compound	system	functional	remark	result
alpha-quartz SiO₂	complex of a nitrogen substitutional on oxygen and a germanium substitutional on silicon (N(O)–Ge(Si)), charge +1, spin 1, about C1 symmetry, nucleus: Ge with 3 O at 1.70 to 1.71 Å and 1 N at 1.90 Å, part of the defect, 1.9 Å from the atom with the most spin	hybrid DFT (HSE06)	-	germanium-73 quadrupole coupling constant (QCC) -56.4 MHz; η_EFG 0.02; atomic spin population (Voronoi partitioning) -0.004 electrons; atomic s spin population ρs (PAW sphere) -0.007 electrons; spin-up minus spin-down p occupation in the atom's PAW sphere -0.018 electrons; d contribution to the site's PAW-sphere spin magnetisation 0.006 electrons
gas-phase dissociation AlMe3(OMe2) → AlMe2(OMe2) + CH3	-	B2GP-PLYP-D3(BJ)//ωB97X-D3(BJ)	not checked against measurements	ΔE_diss(0 K) 3.62 eV
a-InGaZnO₄ at a low density of 5.53 g/cm³	Zn atom (with a share of the trapped electrons; neighbours O at 1.94, 1.98 and 2.13 Å; nearest metal In at 2.52 Å; 2.7 Å from the defect) at an O vacancy holding one H (charge -1; as H on metal; the missing O was bonded to 1 In, 2 Ga and 1 Zn; nearest metals Ga at 1.8 Å, In at 2.5 Å, Ga at 2.5 Å, Zn at 2.7 Å and Zn at 2.9 Å)	DFT (r2SCAN)	such values missed their lab check; a learned potential made the glass; it may ionize in a larger cell; metals trap two of the electrons, and in HSE06 such forms are almost never as stable as charge +1; includes a lasting rearrangement of the glass	⁶⁷Zn C_Q -22.9 MHz; quadrupolar asymmetry 0.43
the reaction CH2N* → HCN* + H* on Ru(0001)	-	harmonic transition-state theory on rev-vdW-DF2	this method missed its lab check on barriers	log10 of the rate constant of the forward reaction in s⁻¹ at 200 °C 4.3; log10 of the rate constant of the forward reaction in s⁻¹ at 300 °C 5.9; log10 of the rate constant of the forward reaction in s⁻¹ at 400 °C 7.1; 300 °C reverse rate constant per site at unit coverages, log10(k/s⁻¹) 5.4